DFT results

| Compound | Symmetry | System | Functional | Remark | Work function [eV] | experiment |
|---|---|---|---|---|---|---|
| RuIr(11-20) | P-6m2, hexagonal | 9.5 Å slab | DFT-PBEsol | - | 4.83 | - |
| ordered PtGe0.5Si0.5(100) | Pmma, orthorhombic | 9.8 Å slab | DFT-PBE | - | 4.81 | - |
| anti-NiAs-type niobium nitride(10-10) | - | 5.1 Å slab | DFT-PBE | - | 3.53 | NbN (phase not stated): work function = 3.92 eV |
| HgPb2Sn(010) | Cm, monoclinic | 6.8 Å slab | DFT-r2SCAN | - | 3.79 | - |
| NiPb3P4(100) | I-42m, tetragonal | 8.9 Å slab | DFT-r2SCAN | doubtful | 4.30 | - |
| CoNiSi2(001) | P21, monoclinic | 8.8 Å slab | DFT-PBE | - | 4.68 | - |
| ordered Ti0.5Zr0.5Te2 | P2/m, monoclinic | ultrathin sheet, 2-layer-thick film | RPBE | - | 4.71 | - |
| TiPtSi | Pnma | (010) surface, 5.7 Å film | DFT-HSE06 | - | 4.58 | - |